{"formula": "Ga₄Ni₂Lu₃", "sg": "Pnma, No. 62", "xc": "r2SCAN meta-GGA", "volume [Å³/atom]": 17.6}
{"formula": "(NH4)8Sn(TeBr6)3Br6", "sg": "Pm-3m", "xc": "HSE06+D3", "volume [Å³/atom]": 17.2}